We ran DFT-r2SCAN on orthorhombic Rb2GeClI2Br (#71) (remark: doubtful: the cell and its end members may not have kept one structure) and found that its energy relative to the composition-weighted average of Rb2GeClBr3 and Rb2GeClI3 in their Immm forms is -19.63 meV per atom.

When cubic Rb2AgNiF6 (#225) is calculated with DFT-HSE06, the theoretical electronic band gap is 0.00 eV.

When a (11-20)-oriented surface of rhombohedral ordered Mg0.5Cd0.5S0.5Te0.5 (#160) (8.6 Å film) is calculated with DFT-HSE06, the theoretical electronic band gap is 2.53 eV.

When the (010) surface of Pd3AgTe (P21/m) (7.1 Å film) is calculated with HISS, the theoretical electronic band gap is 0.00 eV.